Within GGA-PBE, SiGe (P3m1) is found to have a unit cell dimension a of 3.970 Å and a c of 9.716 Å.
Within TPSS, a neutral N vacancy (site 2 of 4) in alpha-Si3N4 (P31c) (28-atom cell) is found to have a total magnetization of the cell of 1 μ_B and a max. atomic spin moment m_s of 0.054 μ_B.